Within DFT-r2SCAN, the recoil ejection of H from the surface of Si(111), with one H on each top Si atom, then modified (added HCl: 2.6 per nm²) (kick along the outward normal to the H atom, which has 1 H-Si bond to the surface and lies 0.70 Å below the highest atom, 1.15 nm² cell at 0 K) is found to have a hydrogen–silicon bond length to the surface before the kick of 1.49 Å and a pre-recoil Bader charge QB of the H that receives the kick of -0.61 e.

Within transition-state theory on RPBE, a single Cu adatom at an A step (with a square microfacet) of fcc Co(111) (remark: the same calculation in r2SCAN+rVV10 missed its lab check on barriers) is found to have a rate constant k(25 °C) per path for descent of the step by hopping of 13000 s⁻¹, a rate constant k(100 °C) per path for descent of the step by hopping of 560000 s⁻¹, a rate constant k(250 °C) per path for descent of the step by hopping of 4e+07 s⁻¹ and a rate constant k(400 °C) per path for descent of the step by hopping of 4.2e+08 s⁻¹.